Simulation summary

With r2SCAN+rVV10, we obtain for CoSe (#164) a lattice parameter a of 3.684 angstrom and a unit-cell parameter c of 6.136 angstrom.